DFT results

hybrid DFT (HSE06) run on an O vacancy with added H near the interface of Al2SiO5 on GaN(0001), 0.8 Å into the amorphous Al2SiO5 from interface 1, the Ga face, (0001), of GaN against Al2SiO5 (remark: one site in one model; the passivant doesn't stay bonded at the defect) finished: total spin magnetisation in charge state +3 = 0.00 Bohr magnetons, length of the shortest bond formed by the H atom, with O, charge state +3 = 0.980 Å, IAO charge of the H atom, charge state +3 = 0.40 e